First-principles data

We ran r2SCAN+rVV10 on rev-vdW-DF2 geometries on an ordered monolayer of the phosphonic acid C6H2F5O3P (R-PO(OH)2 → RPO3H* + H*, R = pentafluorophenyl, H* on a surface anion) on bare GaN(10-10) (4.06 molecules per nm², 2 per cell) (remark: not checked against measurements; protons moved, so the layer isn't quite the equation's product) and found that its reaction energy per molecule relative to the uncoated surface and gas-phase molecules (negative = favorable) is -5.03 eV.
When pyridine adsorbed on bare amorphous HfO2 (undissociated, 0.84 molecules/nm²) is calculated with r2SCAN+rVV10 (remark: not checked against measurements; one small patch, and a learned potential made the glass), the adsorption energy E<sub>ads</sub> (negative = exothermic) is -1.91 eV.
We ran r²SCAN on an O atom (bonded to 3 Ga; 3.06 Å from the defect) at an O vacancy (charge 0; the missing O was bonded to 3 In and 1 Ga; nearest metals Ga at 1.6 Å, In at 1.8 Å, In at 2.6 Å, In at 2.7 Å and Ga at 3.2 Å) in amorphous multicomponent oxide with In, Ga and Zn cations in a mole ratio of 1:4:1 (remark: not checked against measurements; a learned potential made the glass; with the core hole its sign may differ) and found that its initial-state O 1s binding energy relative to the average for oxygen in the defect-free film is -0.12 eV and its O 1s BE shift (initial state only, same atom, defective minus pristine) is -0.16 eV.
We ran PBE0-D3(BJ)//ωB97X-D3(BJ) on gas-phase ligand exchange between WOF<sub>4</sub> and BCl<sub>3</sub> to form WOClF<sub>3</sub> and BCl<sub>2</sub>F (remark: not checked against measurements) and found that its H(TS) − ΣH(isolated starting reactants) at 298 K for step 2 of 2 on the singlet path is 20.5 kJ/mol.
When interstitial O in amorphous Ga-Zn oxide (Ga:Zn = 1:2) (at a site where it rests at charge 0 as a peroxide ion, with O bonded to Ga at 1.89 Å, Zn at 1.98 Å, and O bonded to Zn at 1.96 Å, Zn at 1.98 Å) is calculated with HSE (remark: a learned potential made the glass; not checked against measurements, and a related check on crystals missed; a single hole may be bound too weakly; one site in one model; includes a lasting rearrangement of the glass; a lower form of another sort isn't counted), the (-1/-2) CTL below the CBM is 1.85 eV and the (-1/-2) CTL above the VBM is 1.07 eV.
When an O atom (bonded to 3 In; 2.93 Å from the defect) at interstitial H (charge -1; as a hydroxyl; nearest metals In at 2.3 Å, Zn at 2.4 Å, In at 2.5 Å, In at 2.7 Å and In at 2.9 Å) in amorphous multicomponent oxide with In, Ga and Zn cations in a mole ratio of 10:1:1 is calculated with HSE06 on r2SCAN geometries (remark: such values missed their lab check; a learned potential made the glass; it may ionize in a larger cell; metals trap two of the electrons, and in HSE06 such forms are almost never as stable as charge +1; includes a lasting rearrangement of the glass), the C_Q(¹⁷O) is 5.73 MHz.
We ran LAK on r2SCAN geometries on an In atom (bonded to 5 O; to 6 O without the defect; 2.76 Å from the defect) at an O vacancy holding one H (charge -1; as H on metal; the missing O was bonded to 3 In and 1 Zn; nearest metals Zn at 1.8 Å, In at 1.9 Å, Zn at 2.0 Å, In at 2.8 Å and In at 3.7 Å) in amorphous In-Zn oxide (In:Zn = 1:3) (remark: such values missed their lab check, which had only other elements; a learned potential made the glass; it may ionize in a larger cell; metals trap two of the electrons, and in HSE06 such forms are almost never as stable as charge +1; includes a lasting rearrangement of the glass) and found that its quadrupole coupling constant C_Q of ¹¹⁵In is -250 MHz.
We ran B3LYP-D4/C-PCM with no outer waters on the aqueous [Sn(H<sub>3</sub>SiO<sub>4</sub>)<sub>2</sub>(H<sub>2</sub>O)<sub>2</sub>] complex (seesaw, singlet, ligand bound by 2 O, protonated at O ×6; ligand, in any protonation state: silicate) and found that its maximum harmonic vibrational wavenumber is 3824 1/cm.
We ran r²SCAN on zinc selenide (F-43m) (pure shear stress on the (111) plane in the [11-2] direction) and found that its volume strain ε<sub>V</sub> under 21% applied shear strain is -1.3 %, its volume strain ε<sub>V</sub> under 24.5% applied shear strain is -1.8 %, its volume strain ε<sub>V</sub> under 28% applied shear strain is -2.3 %, its volume strain ε<sub>V</sub> under 31.5% applied shear strain is -3.0 %, its volume strain ε<sub>V</sub> under 35% applied shear strain is -3.7 % and its volume strain ε<sub>V</sub> under 38.5% applied shear strain is -4.4 %.
When phosphorus at the coincidence interface joining Ru(0001) to a graphene bilayer (area per solute 0.82 nm², commensurate at 13:16 surface cells, twist angle of 13.9°, in-plane strains of -1% and -1% in the graphene) is calculated with rev-vdW-DF2 (remark: the same calculation in r2SCAN missed its lab check; an idealized interface, with no sites tried inside the graphene), the change in ideal work of separation per segregant atom, Rice-Wang thermodynamic model, segregant on the Ru fracture surface (negative if embrittling) is -0.66 eV.
When the reaction Hf(C2H5)4* → Hf vacancy + Hf(C2H5)4(g) at a top Hf atom (originally bonded to 6 F) on HfF<sub>4</sub> in amorphous form (1.39 nm² slab cell) is calculated with RPBE//r2SCAN+rVV10 (remark: not checked against measurements; one site of one small amorphous model), the energy to desorb the etch product is -0.30 eV.
When S at a vacancy trap on the Ti sublattice of titanium trialuminide (I4/mmm) (S with 3 Ti and 9 Al neighbors, one Al leaving its site to form the antisite Al_Ti) is calculated with r2SCAN+rVV10 on rescaled r2SCAN geometries (remark: not checked against measurements), the binding energy of interstitial sulfur to the vacancy excluding ZPE (positive for attraction) is 2.70 eV and the trapping energy of interstitial sulfur at the vacancy (positive if trapping is favourable, including r2SCAN zero-point energy) is 2.73 eV.
When H transfer from H<sub>2</sub>O* to hfac* to form Hhfac* and OH* on the Ir(100) surface (Hhfac: hexafluoroacetylacetone (enol), hfac: hexafluoroacetylacetonate) is calculated with harmonic transition-state theory on rev-vdW-DF2 (remark: this method missed its lab check on barriers; a lower minimum lies just before the saddle), the log10 of the forward rate constant in s⁻¹ at 200 °C, per site at unit coverages is 9.4, the log10 of the forward rate constant in s⁻¹ at 300 °C, per site at unit coverages is 9.6 and the log10 of the forward rate constant in s⁻¹ at 400 °C, per site at unit coverages is 9.8.
When a Si substitutional on Al adjacent to a Hf substitutional on Al (Si<sub>Al</sub>–Hf<sub>Al</sub>) in alpha-aluminum oxide (charge -1, spin 1/2, about C3 symmetry, nucleus: O with 4 Al at 1.83 to 1.99 Å, 4.14 Å from the atom with the most spin, mean of 3 alike) is calculated with r2SCAN on HSE06 geometries (remark: this charge is never the stable one), the ¹⁷O NQCC is 2.03 MHz and the net spin within the atom's Voronoi cell is 0.003 electrons.
When the reaction SiH3CH3* → CH3* + SiH3* on Ni-terminated δ-Ni2Si(100) (axes b < a < c) precovered with 2.9 PF3 per nm² (slab cell with a surface area of 1.05 nm²) is calculated with RPBE//rev-vdW-DF2 (remark: the layer rearranges into a higher form than its reference, and a lower one may exist; the barrier may be too high, as the path starts above the reactants' lowest state), the reverse reaction barrier with respect to separately adsorbed products is 1.24 eV.
When interstitial C close to the interface of a nitrided SiO<sub>2</sub> layer on 4H-SiC(11-20) (bonded to 1 C + 2 Si at q = +2 and 1 C + 3 Si at q = -2, 4H-SiC, 7.3 Å from interface 2) is calculated with HSE (remark: one site in one model; shallow levels aren't counted), the thermodynamically stable charge state with E<sub>F</sub> at the 4H-SiC valence band maximum is 2 e and the stable defect charge in the n-type limit (E<sub>F</sub> = E<sub>CBM</sub>) of 4H-SiC is -2 e.
We ran HSE06 at r2SCAN's lattice on Mg on Ga's site next to O on As's site in zinc-blende GaAs (F-43m) (charge -2, Cs symmetry, local vibrational mode: the 2nd highest of 3, shared by the defect's O and Mg) and found that its harmonic wavenumber for a supercell of 64 lattice sites with single-k-point sampling is 479 1/cm.
We ran PW6B95-D3(BJ)//ωB97X-D3(BJ) on the product complex of the gas-phase ligand exchange Ti(N(CH3)2)2Cl2 + AlCl3 → Ti(N(CH3)2)Cl3 + Al(N(CH3)2)Cl2 (spin-zero state) (remark: not checked against measurements) and found that its ΔH(298 K) relative to separated reactants is -158.0 kJ/mol.
When a regular Si atom (as a self-trapping site) near the interface of HfO2/SiO2 on Si(110) (0.9 Å into the amorphous SiO2 from interface 2, the first interface of SiO2 with HfO2, at a site bonded to 4 O, Fermi level at the VBM of Si) is calculated with HSE (remark: one site in one model; not checked against measurements), the E<sub>f</sub>(0) vs. as-built neutral site is 0.00 eV.
We ran LAK on r2SCAN geometries on a Ga atom (bonded to 5 O; 3.32 Å from the defect) at an O vacancy holding one H (charge +1; as H on metal; the missing O was bonded to 2 Ga and 2 Zn; nearest metals Ga at 2.2 Å, Zn at 2.4 Å, Ga at 2.4 Å, Zn at 2.6 Å and Ga at 3.5 Å) in non-crystalline Ga-Zn oxide of metal composition Ga:Zn = 2:1 (remark: such values missed their lab check; a learned potential made the glass) and found that its ⁷¹Ga quadrupolar coupling constant C_Q is -12.3 MHz.
We ran LAK on r2SCAN geometries on an O atom (bonded to 1 In and 3 Ga; 3.92 Å from the defect) at an O vacancy holding one H (charge -1; as H on metal; the missing O was bonded to 1 In and 2 Ga; nearest metals Ga at 1.7 Å, In at 1.9 Å, Ga at 2.1 Å, Ga at 3.1 Å and Ga at 3.6 Å) in non-crystalline In-Ga oxide of metal composition In:Ga = 1:5 (remark: such values missed their lab check; a learned potential made the glass; metals trap two of the electrons, and in HSE06 such forms are almost never as stable as charge +1) and found that its C_Q(¹⁷O) is -2.20 MHz.
We ran r²SCAN on a Pb substitutional on Cu (Pb<sub>Cu</sub>) in copper(I) oxide (Pn-3m) and found that its d<sub>min</sub>(Pb–O), q = +1 is 2.36 Å, its off-center displacement of Pb (charge state +1) is 0.04 Å, its d<sub>min</sub>(Pb–O), q = -1 is 2.41 Å and its off-center displacement of Pb (charge state -1) is 0.48 Å.
When the reaction Al-O + H2O → Al-OH + H-O of one molecule with one Al-O bond in amorphous LaAlO<sub>3</sub> network (at a 1.78 Å scissile bond chosen as representative, where the attacked aluminum has 4 O ligands and the leaving oxygen binds 2 Al and 1 La at 114° and 122° to the bond) is calculated with r2SCAN+rVV10 (remark: a learned potential made the glass), the theoretical band gap E<sub>g</sub> at Γ of the pristine host (no molecule present) is 3.95 eV, the theoretical Γ-point electronic gap of the cell in the initial state (molecule in place, not yet reacted) is 3.95 eV, the theoretical gamma-point energy gap of the simulation cell at the TS geometry is 3.94 eV and the theoretical product-state energy gap of the cell at the Gamma point is 3.90 eV.
When CHOH(ads) → CH(ads) + OH(ads) on C54-TiSi<sub>2</sub>(131), Si/Ti-terminated, Miller indices referred to axes a < b < c is calculated with harmonic transition-state theory on r2SCAN+rVV10//rev-vdW-DF2 (remark: the same calculation in rev-vdW-DF2 missed its lab check on barriers), the log10 k<sub>f</sub>(200 °C) in s⁻¹ is 10.9, the log10 k<sub>f</sub>(300 °C) in s⁻¹ is 11.3, the log10 k<sub>f</sub>(400 °C) in s⁻¹ is 11.6 and the log10 of the site-normalized backward rate constant in s⁻¹ at unit coverages, 300 °C is -6.3.